DFT results

r2SCAN predicts that PrZn5 [P6/mmm] has a CIE 1976 lightness of 79, an a* of 1, a CIELAB yellow-blue coordinate b* of -3 and a C*$_{ab}$ of 3.